Simulation summary

* Sc2InN3 (P-3m1): r2SCAN (remark: doubtful: it includes the strain energy of another functional's geometry) E_f -1.44 eV/atom
* MnCoGe (P63/mmc): PBEsol E_f -0.21 eV/atom